Compound, Space group, Method, Formation energy [eV/atom]
SrPdZr₇O₁₆, "P1, #1", r2SCAN0, -3.45
Y₃Zr₅N₈, "R3̄m, #166", r²SCAN, -1.95
stannite Cu₂HgSnSe₄, "I4̄2m, #121", HSE06, -0.39
Tl₄P₂O₇ (thallium diphosphate), "P3̄m1, #164", r2SCAN+rVV10, -1.82